Calculated properties

| formula | space group | case | functional | remark | specific surface energy [J/m²] |
|---|---|---|---|---|---|
| CuNi<sub>3</sub>O<sub>4</sub> | C2/m | (10-2) facet | r2SCAN+U | - | 0.93 |
| KGeH<sub>3</sub> | Pnma | (101) facet | DFT (r2SCAN) | - | 0.17 |
| VAsO<sub>5</sub> | P1 | (001) facet | DFT (r2SCAN) | may be polar | 0.27 |
| Co<sub>2</sub>MnO<sub>5</sub>(OH) | Pmn2<sub>1</sub> | (001) facet | DFT (r2SCAN) | - | 1.19 |
| CaMnBeP<sub>2</sub> | P2<sub>1</sub>/m | (11-1) facet | DFT (r2SCAN) | - | 0.60 |
| MnFe<sub>2</sub>O<sub>4</sub> | Cmcm | (130) facet | r2SCAN+U | - | 1.05 |
| Ti<sub>3</sub>SiC<sub>2</sub> MAX phase | - | (10-12) facet | DFT (r2SCAN) | - | 2.39 |
| Tl<sub>4</sub>Sb<sub>4</sub>TeS<sub>7</sub> | R3m | (01-12) facet | r2SCAN+rVV10 | - | 0.26 |
| MnPdGa | P6<sub>3</sub>/mmc | (0001) facet | DFT (r2SCAN) | - | 1.31 |
| NaCdBi | Pnma | (201) facet | DFT (r2SCAN) | - | 0.33 |
| ZrNb<sub>2</sub>Fe<sub>5</sub> | R3m | (10-11) facet | DFT (r2SCAN) | - | 2.50 |
| Ti5FeSb3 | P63/mcm | (0001) surface | DFT (r2SCAN) | perhaps lowered by a distortion | 1.30 |